Simulation summary

According to MACE-MPA-0 (machine-learned potential), HfZr2O in C2/c, monoclinic has a formation enthalpy of -1.4 eV atom⁻¹.
According to DFT-LDA, the (100) surface of HfZrN2O in I4mm (8.0 Å film) (remark: doubtful: it includes the strain energy of another functional's geometry) has a surface energy γ of 1.3 J/m².
According to r2SCAN meta-GGA, YSc2Cu in Cmcm, orthorhombic has a formation enthalpy of -0.1 eV atom⁻¹.
At the DFT (PBEsol) level, In2TeMoO8 in Cmmm, orthorhombic shows a min. optical phonon freq. at Γ (imag. as negative) of -370.1 cm^-1.
At the r²SCAN+rVV10 level, Ge substituting for In in InGa5S6 in P3m1 (1 in 4) shows a substitution energy E_sub of 1.7 eV.
According to PBEsol+SOC, U2N2Te(101) in I4/mmm, tetragonal (7.3 Å slab) has an electron work function of 2.3 eV.
At the EV93 level, BaRh2Sb(10-10) in R-3m, rhombohedral (6.5 Å slab) (remark: doubtful) shows a density of electronic states g(E) within roughly 0.2 eV on either side of the Fermi level of 0.967 states/eV per atom.
At the r2SCAN meta-GGA level, ordered TaW2.5Mo0.5 in Pbam, orthorhombic shows an a-axis length of 6.387 Å, a lattice parameter b of 12.77 Å and a c-axis lattice parameter of 3.193 Å.